LDA (VWN) gives TlInTe$_5$ (I$\bar{4}$) (remark: doubtful: it includes the strain energy of another functional's geometry) a formation energy referenced to the I4/m phases of In$_2$Te$_5$ and Tl$_2$Te$_5$ of 1.331 meV atom⁻¹.